Calculated properties

Calculations on a neutral Sn vacancy (3-fold site) in Sn2Ge2STe3 [R3m] (32-atom cell) with DFT-HSE06 yield a theoretical largest spacing between adjacent energy levels near the Fermi level of 0.618 eV and a theoretical energy gap between occupied and unoccupied states of 0.000 eV.
With DFT-HSE06, we obtain for N substituting for O (next to 3 Cd and 1 Zn) in CdZnO2 [R3m] (1 in 16) (remark: doubtful: the moment doesn't fit the electron count, so bands are partly filled on this k-mesh) a theoretical largest spacing between adjacent energy levels near the Fermi level of 0.379 eV, a theoretical energy gap between occupied and unoccupied states of 0.000 eV, a net spin magnetization integrated over the cell of 1.25 Bohr magnetons and a largest atomic spin magnetic moment of 0.779 Bohr magnetons.
With DFT-r2SCAN, we obtain for Co(Ru) (8-fold site) in NbRu4Y3 [P4/mmm, tetragonal] (1 out of 16) a cell parameter a of 3.297 Å, a c-axis lattice parameter of 13.58 Å, an average nearest-neighbor distance at the 8-coordinate dopant site of 2.885 Å and a relative change in volume per atom of -0.320 %.
With DFT-PBEsol, we obtain for a (101)-oriented Ag2Cu7 surface [I4/mmm, tetragonal] (10.9 Å thin film) a work function φ of 4.49 eV.
With SCAN+rVV10, we obtain for Nb2TeSeS2 [Pm] an electronic density of states near the Fermi level (within about 0.4 eV) of 0.700 states/eV per atom.
Calculations on As substituting for P (next to 3 Ti and 3 V) in TiV3C2P2 [P3m1] (1 in 8) with DFT-r2SCAN yield a cell parameter a of 3.098 Å, a c-axis lattice parameter of 11.03 Å, an average nearest-neighbor distance at the 6-coordinate dopant site of 2.511 Å and a relative change in volume per atom of 0.761 %.
Calculations on a (010)-oriented CaK2S4Sn2 surface [C2/m, monoclinic] (6.0 Å thin film) with N12-SX yield a theoretical electronic band gap of 2.65 eV.
Calculations on Ga5N2P2As [Imm2] with r²SCAN+SOC (remark: doubtful: it includes the strain energy of another functional's geometry) yield an E_f of -0.34 eV/atom.
With DFT-r2SCAN, we obtain for Va(F)^0 (site 3 of 3) in F5GaTi [C2/c, monoclinic] (28-atom host supercell) a net spin magnetization integrated over the cell of 1 Bohr magnetons and a largest atomic spin magnetic moment of 0.316 Bohr magnetons.
Calculations on the (010) surface of Zr2CoS4 [Cm] (5.4 Å film) with DFT-r2SCAN (remark: doubtful) yield a surface formation energy of 0.94 J/m2.
With DFT-PBEsol, we obtain for a neutral O vacancy (site 3 of 3) in V2O5 [Fdd2] (28-atom cell, O-rich) an E_form of 2.57 eV.
With DFT-HSE06, we obtain for a (110)-oriented AuMgY2 surface [P4/mmm, tetragonal] (5.2 Å thin film) a work function φ of 3.40 eV.
With DFT-r2SCAN, we obtain for S(i)^0 in Cd4SSe3 [Amm2, orthorhombic] (32-atom supercell, elemental reference states) an E_form of 1.24 eV.
With DFT-HSE06, we obtain for a neutral Si vacancy (next to 1 C) in Si3CGe2 [C2221] (24-atom cell) a theoretical energy gap between occupied and unoccupied states of 0.000 eV.
Calculations on a (110)-oriented Au4RuSc5 surface [P4/mmm, tetragonal] (9.3 Å thin film) with SevenNet-l3i5 (machine-learned potential) yield a surface formation energy of 0.90 J/m2.
Calculations on the (10-10) surface of NiRhF6 [R-3] (5.7 Å film) with DFT (LDA) yield a magnetic moment of 0.37 Bohr magnetons per atom.
Calculations on RuTi3 [Cmcm, orthorhombic] with DFT (LDA) yield an electronic density of states near the Fermi level (within about 0.4 eV) of 1.071 states/eV per atom.
With DFT-HSE06, we obtain for a (001)-oriented CaNi4Si6 surface [I-42m, tetragonal] (12.6 Å thin film) a theoretical electronic band gap of 0.00 eV.
With HISS, we obtain for a (100)-oriented Au2CaIn2 surface [I4/mmm, tetragonal] (6.5 Å thin film) (remark: doubtful: it includes the strain energy of another functional's geometry) a surface formation energy of 0.77 J/m2.
With mBEEF, we obtain for Br6Cs2Tc [Fm-3m, cubic] an E_f of -1.22 eV/atom.
With r²SCAN+D3(BJ), we obtain for the (001) surface of CaLaSi2 [Cmcm] (16.4 Å film) a surface formation energy of 1.20 J/m2.
Calculations on Na(Zn)^0 in HNaSeZn [R-3m, rhombohedral] (32-atom supercell, elemental reference states) with SOGGA yield an E_form of 1.45 eV.
With mBEEF, we obtain for MnSe8Ti4 [R-3m, rhombohedral] (remark: doubtful) an electronic density of states near the Fermi level (within about 0.4 eV) of 0.445 states/eV per atom and a degree of spin polarisation around EF of 61.11 %.
With DFT-HSE06, we obtain for the (11-20) surface of Mo2CSi [P-6m2] (5.9 Å film) (remark: doubtful: it includes the strain energy of another functional's geometry) a surface formation energy of 2.52 J/m2.